Calculated properties

When Sr4V4O11 [Pm] is calculated with r2SCAN+U, the elastic constant C44 is 78.9 GPa, the elastic constant C55 is 72.8 GPa, the elastic constant C66 is 88.8 GPa, the elastic constant C15 is 11.2 GPa, the elastic constant C25 is 11.9 GPa and the elastic constant C35 is 10.1 GPa.
We ran r²SCAN on Mn3Zn5 [Cmmm] and found that its elastic constant C44 is 72.4 GPa, its elastic constant C55 is 87.2 GPa and its elastic constant C66 is 67.0 GPa.
We ran r²SCAN on Y4PtSe2S [P2/m] and found that its elastic constant C44 is 54.0 GPa, its elastic constant C55 is 45.0 GPa, its elastic constant C66 is 43.1 GPa, its elastic constant C15 is -12.4 GPa, its elastic constant C25 is 19.7 GPa and its elastic constant C35 is -0.3 GPa.
We ran r2SCAN+rVV10 on C7H4O2ClF [P-1] and found that its elastic constant C11 is 18.7 GPa, its elastic constant C12 is 6.0 GPa, its elastic constant C13 is 10.6 GPa, its elastic constant C22 is 50.0 GPa, its elastic constant C23 is 17.2 GPa and its elastic constant C33 is 29.4 GPa.
We ran r²SCAN on Ni2CuSn4 [R-3m] and found that its elastic constant C11 is 159 GPa, its elastic constant C12 is 74.9 GPa, its elastic constant C13 is 66.8 GPa, its elastic constant C33 is 171 GPa, its elastic constant C44 is 54.6 GPa and its elastic constant C14 is -5.4 GPa.
We ran r²SCAN on Pb3Zr2TiO9 [Cm] and found that its elastic constant C44 is 58.7 GPa, its elastic constant C55 is 58.7 GPa, its elastic constant C66 is 61.9 GPa, its elastic constant C15 is 28.4 GPa, its elastic constant C25 is 8.6 GPa and its elastic constant C35 is 6.4 GPa.
When Ca2ZnGe [P21/m] is calculated with r²SCAN, the elastic constant C44 is 44.7 GPa, the elastic constant C55 is 28.2 GPa, the elastic constant C66 is 43.5 GPa, the elastic constant C15 is 1.5 GPa, the elastic constant C25 is -1.7 GPa and the elastic constant C35 is 6.4 GPa.
When A15 Nb3Si [Pm-3n] is calculated with r²SCAN, the elastic constant C11 is 302 GPa, the elastic constant C12 is 127 GPa and the elastic constant C44 is 71.1 GPa.